First-principles data

Formula & Space group & Case & Method & Remark & Result \\
\hline
baddeleyite (ZrO2) & - & Ti–Si complex (Ti(Zr)–Si(Zr)), charge -1, spin 1/2, about C1 symmetry, nucleus: Ti with 7 O at 2.01 to 2.37 Å and 1 Si at 2.84 Å, part of the defect and with the most spin & r2SCAN on HSE06 geometries & not checked against measurements & CQ(⁴⁷Ti) -39.6 MHz \\
HfO2 & Pca21 & F on O's site next to Ti on Hf's site, charge +2, spin 1/2, on the O site with 3 Hf at a mean 2.10 Å, about C1 symmetry, nucleus: Ti with 6 O at 1.88 to 2.10 Å and 1 F at 2.47 Å, part of the defect, 2.1 Å from the atom with the most spin & HSE06 hybrid DFT & not checked against measurements; the electron may be partly the host's own & CQ(⁴⁷Ti) 45.7 MHz; EFG asymmetry parameter η 0.14 \\
rutile TiO2 & - & vanadium incorporated on the Ti sublattice, charge 0, spin 1/2, about C2v symmetry, nucleus: Ti with 6 O at 1.94 to 1.98 Å, 3.58 Å from the atom with the most spin, mean of 4 alike & r2SCAN on HSE06 geometries & not checked against measurements; its structure isn't quite that of the measured centre & CQ(⁴⁷Ti) -17.2 MHz \\
tetragonal SrTiO3 & I4/mcm & Ag on Ti's site, charge -1, spin 1, about C1 symmetry, nucleus: Ti with 6 O at 1.88 to 2.05 Å, 3.93 Å from the atom with the most spin, mean of 2 alike & DD-PBE0 on HSE06 geometries & not checked against measurements; some of the distortion may be the host's own & CQ(⁴⁷Ti) -21.5 MHz \\